First-principles data

At the r²SCAN+SOC level, O8Ru2TaV (space group No. 44) (under biaxial strain of -1.2% in the (010) plane) shows a calculated VBM–CBM gap of 0.00 eV.
At the DFT (LDA) level, Co2Fe2MnPd (space group No. 99) shows a calculated VBM–CBM gap of 0.00 eV.
At the hybrid DFT (HSE06) level, BaCaAl4Se4Te4 (space group C222) (-0.75% uniaxial strain along [010]) shows a calculated VBM–CBM gap of 2.84 eV.
According to PBEsol+DMFT, Co2Ni2PdPt5 (space group No. 10) (uniaxial ε_[100] = +2%, ε⊥ = 0) has a calculated VBM–CBM gap of 0.00 eV.
In the lab, Mn3Sn (P63/mmc) shows a band gap of 0 eV (a metal, no gap). At the HSE03 level, hexagonal Mn3Sn (space group P63/mmc) shows a calculated VBM–CBM gap of 0.00 eV.
At the DD-RSH-CAM level, CdHgMgS4Zn (space group No. 25) shows a calculated VBM–CBM gap of 2.58 eV.
At the rSCAN level, CoNi3Si4 (space group No. 26) (under biaxial strain of -1.5% in the (001) plane) shows a calculated VBM–CBM gap of 0.00 eV.
Measurements on S (orthorhombic, Fddd) find a band gap of 2.6 eV. According to vdW-DF3-opt2, S (space group I4/mmm) has a calculated VBM–CBM gap of 0.00 eV.